Calculated properties

Within DD-r²SCAN, the Br<sub>O</sub> defect in monoclinic hafnia (3-coordinate O site, mean O–Hf bond length 2.08 Å, spin-only moments 0 μB (charge +1) and 1 μB (charge 0)) is found to have a mass-weighted atomic displacement between the relaxed +1 and 0 charge states of 2.51 amu^½ Å and a ΔR<sub>max</sub> between charge states +1 and 0 of 0.18 Å.